formula, symmetry, case, method, mean electron mass [m_e]
SrMoS4, I41/amd, "+4.5% biaxial strain in the (001) plane, other dimensions held", GLLB-SC, 0.84